Calculations on Gd substituting for Ti in CaTi2O4 (Cmcm) (1 in 12) with DFT-HSE06 yield a near-Fermi-level density of states (DOS, window half-width ≈ 0.4 eV) of 0.000 states/eV per atom, a net μ_spin per cell of 6 μB and a maximum local spin moment of 6.882 μB.
Calculations on L12 ZrPt3 (Pm-3m) with DFT-HSE06 yield a near-Fermi-level density of states (DOS, window half-width ≈ 0.2 eV) of 0.095 states/eV per atom.
Calculations on TiIrGe (P-6m2) with DFT-HSE06 yield a mean atomic volume of 14.8 Å³/atom.
Calculations on MgGa5O8 (F-43m) with GFN1-xTB (tight binding) yield an arithmetic mean of the Voigt and Reuss shear moduli of 40.49 GPa, a VRH-averaged elastic modulus E of 108.4 GPa, an elastic constant C11 of 152.2 GPa, an elastic constant C12 of 92.15 GPa, an elastic constant C44 of 49.45 GPa and a VRH Poisson's ratio of 0.339.